Simulation summary

monoclinic Br2 Cl2 H2 Li1 Rb1 (space group #5), uniaxially strained by -1.2% along [010] by LDA => orientationally averaged effective hole mass (harmonic average) 2.232 m0
cubic Ba2BiTaO6, 2.5 GPa by r²SCAN => orientationally averaged effective hole mass (harmonic average) 0.353 m0
monoclinic Al3 Ga3 S6 Se2 Te1 (space group #8), +2% equibiaxial strain in (001) by r2SCAN+rVV10 => orientationally averaged effective hole mass (harmonic average) 0.818 m0
orthorhombic Pb1 S1 Se3 Zn3 (space group #25), uniaxially strained by +0.5% along [010] by PBEsol (remark: doubtful) => orientationally averaged effective hole mass (harmonic average) 0.452 m0
SnPbGe4Si10 (space group Amm2), -0.75% biaxial strain in the (010) plane by r²SCAN => orientationally averaged effective hole mass (harmonic average) 0.159 m0, strain energy 1.545 meV atom⁻¹, avg. in-plane stress (+ = tension) -1.407 GPa
tetragonal CH4N2Se (space group #113), +3% (001) biaxial strain, out-of-plane dimension fixed by HSE06+D3 (remark: doubtful) => orientationally averaged effective hole mass (harmonic average) 2.399 m0
trigonal Ga2 Mg1 O6 Sn1 (space group #164) by MS2 => orientationally averaged effective hole mass (harmonic average) 1.177 m0
cubic tribarium tungstate (space group #225), 5 GPa by PBEsol (remark: doubtful) => orientationally averaged effective hole mass (harmonic average) 0.742 m0
monoclinic C10H9BrClNO2 (space group #4), 4 GPa by LDA (remark: doubtful) => orientationally averaged effective hole mass (harmonic average) 3.089 m0
hexagonal C1 Cs1 F1 O3 Sr1 (space group #187), -2% equibiaxial strain in (11-20) by r²SCAN (remark: doubtful) => orientationally averaged effective hole mass (harmonic average) 2.106 m0
tetragonal ordered In0.5Al0.5Se (space group #122), 1 GPa by GLLB-SC => orientationally averaged effective hole mass (harmonic average) 0.479 m0
monoclinic C2H4N2O2 (space group #14) by rVV10 => orientationally averaged effective hole mass (harmonic average) 2.780 m0